reaction VO(OH)₃(g) + e⁻ → V(OH)₃⁺(g) + O(g) + 2e⁻ / PBE0-D3(BJ)//ωB97X-D3(BJ) (remark: not checked against measurements) / 0 K thermochemical threshold energy: 13.42 eV
the gas-phase ion-pair formation e⁻ + GaH(NH3) → GaH⁻ + NH3⁺ + e⁻ / ωB97M-V//ωB97X-D3(BJ) (remark: not checked against measurements) / 0 K thermochemical threshold energy: 10.44 eV